Simulation summary

formula & space group & case & method & conduction band minimum below the vacuum level [eV] & experiment \\
\hline
Bi2Sb2Se3Te3 & P2/m & sheet, 2 layers & r²SCAN+D3(BJ) & 4.80 & - \\
Mg2ZnN2 & I4/mmm & (110) surface, 11.1 Å film & HSE03 & 3.13 & - \\
Ge3O4 & Pbam & (010) surface, 20.9 Å film & PBEsol & 4.11 & - \\
BaSnS₃ & Pnma, #62 & (010) face, 7.9 Å thick layer & N12 & 3.72 & - \\
ZnSe & R3m & (11-20) surface, 8.0 Å film & rMS-RPBEl & 3.31 & ZnSe (F-43m): electron affinity 4.09 eV (300 K) \\
KCl₂ & C2/m, #12 & (010) face, 8.6 Å thick layer & PBEsol & 4.25 & - \\
Cd₂SeTe & Pmn2₁, #31 & (100) face, 8.9 Å thick layer & LDA & 4.44 & - \\
Sr₄SbBr₅ & C2/m, #12 & (010) face, 4.6 Å thick layer & PBEsol & 2.55 & - \\
hexagonal diamond elemental silicon & P6₃/mmc, #194 & (101̄1) face, H-passivated thin film, t = 13.2 Å & HSE12s & 3.61 & - \\
Cs4RhO4 & C2/m & (010) surface, 13.2 Å film & PBEsol & 3.09 & - \\
CsRbPtC2 & P3m1 & (11-20) surface, 11.0 Å film & HSE12 & 0.92 & - \\
PtSSe & R-3m & sheet, 4 layers & r²SCAN+rVV10 & 5.23 & - \\